Simulation summary

crystal; symmetry; case; theory; remark; theoretical widest DOS gap near the Fermi level E_F [eV]
PbP2O6; No. 14; neutral vacant P site (Va(P)) (site 1 of 4), 72-atom cell; r²SCAN; doubtful; 1.721